Within RPA@r²SCAN, Sn3Si3N8 (space group R-3m) is found to have an enthalpy of formation of -0.38 eV atom⁻¹.